Compound; Symmetry; Functional; Remark; Result
LiNb8O10; Pmmm, #47; r²SCAN; the magnetic order is undecided; "site magnetic moment (max.) 0.26 μ_B; spontaneous magnetization 0.00 T; abs(P(E_F)) 0.00 %; energy of the lowest non-ferromagnetic order relative to the ferromagnetic state -3 meV per magnetic atom"
BaHfTi2N4; P4/nmm; PBEsol; -; E_f -1.56 eV atom⁻¹
K2PbSnBr2Cl4 (-112); P1, #1; r2SCAN+rVV10; -; surface energy 0.24 J/m²
AsPSe3 (010); P21/c, #14; r2SCAN+D4; -; valence band maximum below the vacuum level 5.54 eV